Computed values

With DFT (LDA), we obtain for a (11-20)-oriented AgPdZr surface in P6_3/mmc (slab thickness = 4.7 Å) (remark: doubtful: it includes the strain energy of another functional's geometry) an E_surf of 1.78 J/m². With DFT (LDA), we obtain for a (0 0 1)-oriented Al2As2GaP surface in Immm (slab thickness = 22.7 Å) (remark: doubtful: it includes the strain energy of another functional's geometry) an E_surf of 0.87 J/m². Calculations on a (1 0 0)-oriented GaN6Sc3Y2 surface in C2/m (slab thickness = 20.6 Å) with DFT-PBEsol yield an E_surf of 0.96 J/m². With PET-OMat-S (machine-learned potential), we obtain for a (0 0 1)-oriented Ca8N4P surface in F-43m (slab thickness = 10.5 Å) an E_surf of 0.35 J/m². Calculations on the (001) surface of PbPo in Fm-3m (9.9 Å film) with DFT-r2SCAN yield an E_surf of 0.24 J/m². Calculations on a (1 0 1)-oriented AgBa4In surface in P4/mmm (slab thickness = 7.9 Å) with PET-OMat-S (machine-learned potential) yield an E_surf of 0.20 J/m². With HISS, we obtain for a (0 0 1)-oriented HgP2 surface in P4_32_12 (slab thickness = 14.7 Å) (remark: doubtful: it includes the strain energy of another functional's geometry) an E_surf of 0.41 J/m². With DFT (LDA), we obtain for the (010) surface of PdGa3Sn in P21/m (7.8 Å film) (remark: doubtful: it includes the strain energy of another functional's geometry) an E_surf of 0.85 J/m². With PET-OMat-S (machine-learned potential), we obtain for a (11-20)-oriented CuNiYZn surface in R3m (slab thickness = 4.1 Å) an E_surf of 1.27 J/m². With DFT-r2SCAN, we obtain for a (1 0 0)-oriented Mo4NbW surface in Cmm2 (slab thickness = 7.9 Å) an E_surf of 3.48 J/m². With SOGGA, we obtain for the (001) surface of GeO2 in C2/m (15.1 Å film) (remark: doubtful: it includes the strain energy of another functional's geometry) an E_surf of 0.63 J/m². Calculations on a (0001)-oriented Ta3W surface in R-3m (slab thickness = 4.7 Å) with EAM (force field) yield an E_surf of 2.74 J/m². With DFT-r2SCAN, we obtain for a (1 1 0)-oriented CoF3Na surface in Cmcm (slab thickness = 5.7 Å) an E_surf of 0.64 J/m². With DFT-r2SCAN, we obtain for a (1 0 0)-oriented Cu2GePd6 surface in C2/m (slab thickness = 8.0 Å) an E_surf of 1.63 J/m². Calculations on the (100) surface of BaZnInGa2 in Imm2 (11.3 Å film) with DFT-HSE06 (remark: doubtful: it includes the strain energy of another functional's geometry) yield an E_surf of 0.71 J/m². Calculations on a (1 0 0)-oriented Ni2Pd13 surface in P-1 (slab thickness = 9.3 Å) with MEAM (force field) yield an E_surf of 1.71 J/m². Calculations on a (0 0 1)-oriented Ca3Cu4Ga4 surface in I-43m (slab thickness = 11.1 Å) with r2SCAN+D4 yield an E_surf of 1.43 J/m². Calculations on a (1 1 0)-oriented AsLa2Te surface in P4/mmm (slab thickness = 6.3 Å) with vdW-DF2 (remark: doubtful: it includes the strain energy of another functional's geometry) yield an E_surf of 0.47 J/m². Calculations on a (11-20)-oriented LaScSe2 surface in R-3m (slab thickness = 7.9 Å) with DFT-r2SCAN yield an E_surf of 0.91 J/m². With DFT-HSE06, we obtain for a (10-10)-oriented GeNi2Sr surface in R-3m (slab thickness = 9.4 Å) (remark: doubtful: it includes the strain energy of another functional's geometry) an E_surf of 1.39 J/m². Calculations on a (11-20)-oriented CdPb3Te4 surface in R-3m (slab thickness = 11.2 Å) with SOGGA (remark: doubtful: it includes the strain energy of another functional's geometry) yield an E_surf of 0.40 J/m². Calculations on the (001) surface of Ru5Pt4 in I4/mmm (3.8 Å film) with SevenNet-l3i5 (machine-learned potential) yield an E_surf of 1.92 J/m². Calculations on a (1 0 1)-oriented MoTa4 surface in I4/mmm (slab thickness = 9.5 Å) with DFT-r2SCAN yield an E_surf of 3.02 J/m². With DFT-PBEsol, we obtain for the (110) surface of K2RuBr6 in C2/m (11.7 Å film) an E_surf of 0.08 J/m².